Calculated properties

ScMgIr$_2$ [Fm$\bar{3}$m, no. 225] / r²SCAN / density 12.03 g/cm³ / energy above competing phases 10 meV/atom / cohesive energy 5.76 eV/atom / states at Fermi level 0.40 per eV per atom
Li$_2$CrVO$_4$ [P2/m, no. 10] / r2SCAN+U / volume 8.8 Å³/atom
CuMgF$_4$ [Cmmm, no. 65] / r2SCAN+U / magnetic moment 0.00 μB/atom
GdAgTi2O6 [Pmn21] / r²SCAN / density 6.67 g/cm³ / energy above competing phases 50 meV/atom / cohesive energy 6.28 eV/atom